First-principles data

a-SiO2 with 4.1 OH/nm², etch step (*O)3Si(OH) + HF(g) + HF(g) → (*O)2SiF(OH) + *OH + HF(g) (HF breaking the Si-O back bond, with a second HF as the proton's relay), Si site with initial Si–O bond lengths of 1.59, 1.61, 1.64 and 1.65 Å, cell area 1.45 nm²
functional: r2SCAN+rVV10
remark: one patch of a glass that a learned potential made; one site of one small amorphous model; the surface is metastable, as it has a lower form
new silicon–fluorine bond length in the product: 1.59 angstrom
new oxygen–hydrogen bond length in the product: 0.96 angstrom